We ran DFT-r2SCAN on tetragonal Ag3SbO4 [P4_122] and found that its energy above hull is 6 meV/atom, its cohesive energy is 3.59 eV/atom, its density is 7.58 g/cm³ and its formation energy with spin-orbit coupling is -0.763 eV/atom.
When SrZn3(CO3)4 [R32] is calculated with DFT-r2SCAN, the energy above hull is 29 meV/atom, the cohesive energy is 5.30 eV/atom and the density is 4.12 g/cm³.
Experiment gives N2O4 (solid, Im-3) a density of 1.979 g/cm³ (78 K). We ran r2SCAN+rVV10 on triclinic N2O4 [P-1] and found that its energy above hull is 13 meV/atom, its cohesive energy is 3.72 eV/atom and its density is 2.06 g/cm³.
Experiment gives Nb3Cl8 (P-3m1) a density of 3.87 g/cm³ (hexagonal, X-ray density). We ran r2SCAN+rVV10 on trigonal Nb3Cl8 [P-3m1] and found that its energy above hull is 0.0 meV/atom, its cohesive energy is 4.46 eV/atom and its density is 3.87 g/cm³.